DFT results

strontium palladium antimonide SrPdSb<sub>3</sub> (I4mm) by PET-OMat-S (machine-learned potential) => formation energy -0.52 eV/atom
HfTiCu<sub>3</sub> intermetallic (P4mm) by SCAN+rVV10 (remark: doubtful: it includes the strain energy of another functional's geometry) => formation energy -0.17 eV/atom
TlInSn<sub>2</sub>Bi<sub>2</sub> intermetallic (Cm) by r²SCAN (remark: doubtful: it includes the strain energy of another functional's geometry) => formation energy 0.16 eV/atom
Mg<sub>3</sub>HfTi<sub>2</sub>Pd<sub>6</sub> intermetallic (Cmmm) by r²SCAN => formation energy -0.65 eV/atom
Ca<sub>6</sub>Pt<sub>2</sub>Au intermetallic (P-31m) by r²SCAN => formation energy -0.68 eV/atom
Sc4GeAsTe2 (P2/m) by r²SCAN => formation energy -1.38 eV/atom
TiFePb intermetallic (P6<sub>3</sub>/mmc) by GGA-PBEsol (remark: not the ground state) => formation energy 0.12 eV/atom
RuCu<sub>2</sub>Al<sub>4</sub> intermetallic (Cmmm) by MS2 (remark: doubtful: it includes the strain energy of another functional's geometry) => formation energy -0.39 eV/atom